First-principles data

Crystal & Space group & Method & Result \\
\hline
hexagonal NbBe$_4$B & P$\bar{6}$m2 & DFT-r2SCAN & ρ 4.36 g/cm^3; atomisation energy per atom 4.84 eV/atom; electronic DOS g(E$_F$) 0.18 per eV per atom \\
TlInTe2 & I-4m2 & DFT-r2SCAN & ρ 6.68 g/cm^3; energy relative to competing phases 61 meV/atom; atomisation energy per atom 2.69 eV/atom \\
rhombohedral Gd$_3$Co$_7$B$_2$ & R$\bar{3}$m & DFT-r2SCAN & ρ 9.51 g/cm^3; energy relative to competing phases 64 meV/atom; atomisation energy per atom 4.98 eV/atom; electronic DOS g(E$_F$) 0.91 per eV per atom \\
rhombohedral SrCo$_{12}$B$_6$ & R$\bar{3}$m & DFT-r2SCAN & ρ 7.50 g/cm^3; energy relative to competing phases 22 meV/atom; atomisation energy per atom 5.21 eV/atom; electronic DOS g(E$_F$) 0.47 per eV per atom \\